Calculated properties

Calculations on monoclinic AcVO$_4$ (P2$_1$/c) (temperature: 600, mass of: Ac, mass: 138.9) with Boltzmann equation in r2SCAN+U, with Ac's mass set to 138.9 yield a κ$_l$,avg (600 K, BTE, r2SCAN+U, mass of one element modified) of 1.58 W/(m K), a lattice thermal conductivity along the most conductive direction at 600 K from the Boltzmann transport equation (r2SCAN+U, atomic mass of one element changed) of 1.83 W/(m K), a lattice thermal conductivity along the least conductive direction at 600 K (BTE, r2SCAN+U, atomic mass of one element modified) of 1.42 W/(m K), a r²SCAN+U Boltzmann-transport phonon thermal conductivity anisotropy factor (maximum/minimum) at 600 K with one element's atomic mass altered of 1.29, an average κ$_L$ without isotope scattering at 600 K (r2SCAN+U BTE, one element's mass changed) of 1.58 W/(m K) and an average frequency-normalised phonon broadening at 600 K from Boltzmann transport in r2SCAN+U with a modified mass for one element of 5.34 %.